PBE+D3(BJ) gives TaMoSn$_2$S$_8$ (Pmm2, #25) a density of states within about 0.4 eV of the Fermi energy of 0.394 states/eV per atom.